DFT results

- IrNiSn4 (P4/mmm, No. 123): PBEsol resistivity ρ at 300 K 13.2 μΩ-cm
- Ti4RhAg (P4/mmm, No. 123): PBEsol resistivity ρ at 300 K 23.9 μΩ-cm
- HfMoSi (Fmmm): r2SCAN resistivity ρ at 300 K 51.5 μΩ-cm
- CaPdRhP2 (I-4m2, No. 119): PBEsol resistivity ρ at 300 K 25.9 μΩ-cm
- ZrTiNb2N2 (Pm): r2SCAN resistivity ρ at 300 K 43.9 μΩ-cm
- SrAuSn3 (I4mm, No. 107): PBEsol resistivity ρ at 300 K 31.4 μΩ-cm
- TiVNb2N2 (Imm2, No. 44), at the lattice parameters of TiVMo2N2: PBEsol resistivity ρ at 300 K 50.0 μΩ-cm
- SrCuIn2Sn (I4mm): r2SCAN resistivity ρ at 300 K 13.8 μΩ-cm
- MgNi2Ga (P63/mmc, No. 194): r2SCAN resistivity ρ at 300 K 10.9 μΩ-cm
- C49 TiSi2 (Cmcm): r2SCAN resistivity ρ at 300 K 17.3 μΩ-cm [experiment: resistivity 60 μΩ cm (C49)]
- AgZnIn (F-43m): PBEsol resistivity ρ at 300 K 10.4 μΩ-cm
- MgHf2C (P63/mmc, No. 194): r2SCAN resistivity ρ at 300 K 19.8 μΩ-cm